DFT results

PBEsol run on Al3ScO6 in R3 (remark: doubtful) finished: directionally averaged hole effective mass (harmonic mean) = 1.055 m_e
TPSS run on TaPb2ScO6 in Amm2 finished: directionally averaged hole effective mass (harmonic mean) = 0.578 m_e
LDA run on CsSrBr3 in P1, at 2 GPa (remark: doubtful) finished: directionally averaged hole effective mass (harmonic mean) = 1.287 m_e
PBE run on SnMnCs2Te4 in Fddd finished: directionally averaged hole effective mass (harmonic mean) = 0.390 m_e, max. atomic spin moment ms = 4.186 Bohr magnetons
PBEsol run on Sn2CdPbS4 in C2/m, -1.5% biaxial strain in the (100) plane (remark: doubtful: the gap is so narrow that the bands may be inverted) finished: directionally averaged hole effective mass (harmonic mean) = 0.263 m_e
r2SCAN run on ordered Cd0.5Mg0.5Te in P3m1 finished: directionally averaged hole effective mass (harmonic mean) = 0.363 m_e
PBE run on SnGe3HfSiN8 in Pm, +1.5% uniaxial strain along [100], other dimensions held (remark: doubtful) finished: directionally averaged hole effective mass (harmonic mean) = 1.614 m_e
non-SCC DFTB+LJ (tight binding) run on BN in P63/mmc, +0.5% biaxial strain in the (0001) plane (remark: doubtful) finished: directionally averaged hole effective mass (harmonic mean) = 0.987 m_e
mBJ run on ordered ZnS0.5Se0.5 in P3m1, +1% biaxial strain in the (0001) plane finished: directionally averaged hole effective mass (harmonic mean) = 0.627 m_e
BLYP run on ZnGaInO4 in R3m, -3.6% uniaxial strain along [0001] finished: directionally averaged hole effective mass (harmonic mean) = 1.964 m_e, strain energy = 8.016 meV atom⁻¹, tension-positive uniaxial stress = -5.497 GPa
PBEsol run on MgGeSSe in R3m finished: directionally averaged hole effective mass (harmonic mean) = 0.969 m_e
r2SCAN run on Sn2ZrTiO6 in Pmm2, -1.5% uniaxial strain along [010] (remark: doubtful) finished: directionally averaged hole effective mass (harmonic mean) = 0.499 m_e
PBEsol run on AlInCu2O4 in Imm2, -2% biaxial strain in the (100) plane finished: directionally averaged hole effective mass (harmonic mean) = 2.756 m_e, strain energy = 11.47 meV atom⁻¹, average in-plane stress (σxx + σyy)/2 (tensile > 0) = -7.703 GPa
rev-vdW-DF2 run on SnSrO3 in Pm-3m, at 20 GPa finished: directionally averaged hole effective mass (harmonic mean) = 0.962 m_e
PBE+D3(BJ) run on ordered Rb0.5Li0.5F in C2/c, +2.4% uniaxial strain along [100] (remark: doubtful) finished: directionally averaged hole effective mass (harmonic mean) = 6.088 m_e
PBE run on SnPbO2, free-standing 2D crystal, +2% uniaxial strain in its plane, at right angles to a shortest lattice vector (remark: doubtful) finished: directionally averaged hole effective mass (harmonic mean) = 4.222 m_e
PBEsol run on SnZnMgSe4 in I-4, +0.75% shear strain between [001] and [100] finished: directionally averaged hole effective mass (harmonic mean) = 0.379 m_e, strain energy = 0.116 meV atom⁻¹, shear stress σs = 0.187 GPa
PBE run on AlYO3 in R32, +1.2% uniaxial strain along [1-100] (remark: doubtful) finished: directionally averaged hole effective mass (harmonic mean) = 1.700 m_e
MS2 run on ordered Ga0.5In1.5O3 in R3 (remark: doubtful) finished: directionally averaged hole effective mass (harmonic mean) = 1.674 m_e
PBE+D3 run on ordered Sn0.5Si0.5C in P3m1, P3m1 order with 38% unlike pairs finished: directionally averaged hole effective mass (harmonic mean) = 0.507 m_e
PBE+D3(BJ) run on Al4TeSe2S in P3m1, +1.6% uniaxial strain along [1-100], other dimensions held finished: directionally averaged hole effective mass (harmonic mean) = 0.313 m_e, strain energy = 1.739 meV atom⁻¹, tension-positive uniaxial stress = 1.410 GPa
PBEsol run on YScInN3 in Cm finished: directionally averaged hole effective mass (harmonic mean) = 0.447 m_e
PBE run on MgCdHf2O6 in Pmn21 (remark: doubtful) finished: directionally averaged hole effective mass (harmonic mean) = 2.009 m_e
PBE run on ZnSiO3 in R32, +4.5% uniaxial strain along [11-20], other dimensions held finished: directionally averaged hole effective mass (harmonic mean) = 1.281 m_e